Formula & Symmetry & Case & Theory & Result \\
\hline
ordered Cd$_{0.5}$Zn$_{0.5}$Se$_{0.5}$Te$_{0.5}$ & P3m1, no. 156 & on the lattice of MgZnSeTe & DFT-PBEsol & mean nearest-neighbour distance 2.516 Å; average distance from the Cd site to its 4 nearest neighbors 2.654 Å \\
Ca$_2$BiTaO$_6$ & P4/mmm, no. 123 & on the lattice of Sr2BiTaO6 & DFT-PBE & mean nearest-neighbour distance 2.245 Å; average distance from the Ca site to its 12 nearest neighbors 3.030 Å \\
1T'-TaTe$_2$ & C2/m, no. 12 & +2% uniaxial strain along [100], other dimensions held & PBE+D3(BJ) & mean nearest-neighbour distance 2.744 Å; minimum first-shell distance around Ta 2.674 Å; longest Ta bond length in the first coordination shell 2.899 Å \\
HfCrAs$_4$ & Cm, no. 8 & on the lattice of HfMoAs4 & DFT-PBEsol & mean nearest-neighbour distance 2.592 Å; average distance from the Cr site to its 11 nearest neighbors 2.773 Å \\
WS$_2$ & P6$_3$/mmc, no. 194 & +2% biaxial strain in the (0001) plane, other dimensions held & PBE+D3(BJ) & mean nearest-neighbour distance 2.421 Å; minimum first-shell distance around S 2.421 Å; longest S bond length in the first coordination shell 2.421 Å \\
BiO$_{6}$Sc$_{2}$Ti & R32, #155 & on the lattice of TiYSc2O6 & DFT-PBE & mean nearest-neighbour distance 2.002 Å; average distance from the Bi site to its 3 nearest neighbors 2.277 Å \\
Sn$_2$GeTe$_3$ & P-3m1, no. 164 & +1.6% biaxial strain in the (10-10) plane, other dimensions held & DFT-PBEsol & mean nearest-neighbour distance 3.066 Å; minimum first-shell distance around Te 2.993 Å; longest Te bond length in the first coordination shell 3.167 Å \\
TaMoIn$_6$ & P4/mmm, no. 123 & +1.5% biaxial strain in the (100) plane, other dimensions held & DFT-PBE & mean nearest-neighbour distance 3.012 Å; minimum first-shell distance around Ta 3.012 Å; longest Ta bond length in the first coordination shell 3.238 Å \\
ordered W$_{0.5}$Mo$_{0.5}$Se$_{0.75}$Te$_{1.25}$ & P3m1, no. 156 & +1.6% biaxial strain in the (0001) plane, other dimensions held & rev-vdW-DF2 & mean nearest-neighbour distance 2.670 Å; minimum first-shell distance around W 2.731 Å; longest W bond length in the first coordination shell 2.733 Å \\
ScPb2SbO6 & P4/mmm & -3% uniaxial strain along [110], other dimensions held & DFT-PBEsol & mean nearest-neighbour distance 2.136 Å; minimum first-shell distance around Sc 2.011 Å; longest Sc bond length in the first coordination shell 2.092 Å \\
AlTaO$_4$ & Cmmm, no. 65 & +3.6% shear strain between [100] and [001] & DFT-PBE & mean nearest-neighbour distance 1.941 Å; minimum first-shell distance around Ta 1.986 Å; longest Ta bond length in the first coordination shell 2.001 Å \\
α-cristobalite GeO2 & P41212 & +2% biaxial strain in the (001) plane, other dimensions held & DFT-PBE & mean nearest-neighbour distance 1.779 Å; minimum first-shell distance around Ge 1.779 Å; longest Ge bond length in the first coordination shell 1.785 Å \\
AgVS$_2$ & C2/m, no. 12 & on the lattice of AgCrS2 & DFT-PBEsol & mean nearest-neighbour distance 2.322 Å; average distance from the V site to its 6 nearest neighbors 2.367 Å \\
Ga$_6$AsSb$_5$ & Cm, no. 8 & +2.25% shear strain between [001] and [010] & DFT (r2SCAN) & mean nearest-neighbour distance 2.589 Å; minimum first-shell distance around As 2.489 Å; longest As bond length in the first coordination shell 2.543 Å \\
HfZr$_2$N$_3$ & Immm, no. 71 & +2% biaxial strain in the (100) plane, other dimensions held & DFT (r2SCAN) & mean nearest-neighbour distance 2.291 Å; minimum first-shell distance around N 2.262 Å; longest N bond length in the first coordination shell 2.341 Å \\
Cu$_2$TlTe$_2$ & I4/mmm, no. 139 & +1% biaxial strain in the (001) plane, other dimensions held & DFT-PBE & mean nearest-neighbour distance 2.845 Å; minimum first-shell distance around Te 2.645 Å; longest Te bond length in the first coordination shell 2.645 Å \\
WSSe & - & two-dimensional crystal, +1.5% biaxial strain in its plane & DFT-PBEsol & mean nearest-neighbour distance 2.453 Å; thickness t measured between outermost atomic centres 3.208 Å; minimum first-shell distance around Se 2.529 Å; longest Se bond length in the first coordination shell 2.529 Å \\
ordered In$_{0.5}$Ga$_{0.5}$P$_{0.5}$Sb$_{0.5}$ & R3m, no. 160 & +2.25% shear strain between [0001] and [1-100] & DFT-PBE & mean nearest-neighbour distance 2.592 Å; minimum first-shell distance around P 2.554 Å; longest P bond length in the first coordination shell 2.569 Å \\
Au$_3$In$_5$Sn$_3$Sb & Amm2, no. 38 & +1.5% biaxial strain in the (001) plane, other dimensions held & DFT-PBEsol & mean nearest-neighbour distance 2.880 Å; minimum first-shell distance around Sb 3.082 Å; longest Sb bond length in the first coordination shell 3.180 Å \\
LaTiO$_2$Se & P4/mmm, no. 123 & on the lattice of LaTiO2S & DFT-PBE & mean nearest-neighbour distance 2.247 Å; average distance from the Se site to its 2 nearest neighbors 2.397 Å \\
MnIn$_2$TiO$_6$ & P-6m2, no. 187 & -3% uniaxial strain along [11-20], other dimensions held & DFT (LDA) & mean nearest-neighbour distance 1.952 Å; minimum first-shell distance around O 1.881 Å; longest O bond length in the first coordination shell 2.202 Å \\
SbVTe$_4$ & - & two-dimensional crystal & DFT-PBE & mean nearest-neighbour distance 2.765 Å; thickness t measured between outermost atomic centres 3.430 Å; lattice parameter along the a axis 3.754 Å; lattice parameter b 7.315 Å; average distance from the Te site to its 3 nearest neighbors 2.858 Å \\
1T-HfSe$_2$ & - & +2.4% shear strain between [11-20] and [0001] & PBE+D3(BJ) & mean nearest-neighbour distance 2.667 Å; minimum first-shell distance around Se 2.667 Å; longest Se bond length in the first coordination shell 2.671 Å \\
SnSe & - & two-dimensional crystal, +3% biaxial strain in its plane & DFT-PBEsol & mean nearest-neighbour distance 2.683 Å; thickness t measured between outermost atomic centres 2.684 Å; minimum first-shell distance around Se 2.683 Å; longest Se bond length in the first coordination shell 3.261 Å \\